DFT results

EOM-CCSD gives Rb4MgCl6 (space group R-3c) a mean energy of the F centre's absorption band by EOM-CCSD of 2.86 eV, a photon energy of the lowest part of the F centre's band by EOM-CCSD of 2.48 eV and a splitting of the F centre's band by EOM-CCSD of 0.76 eV.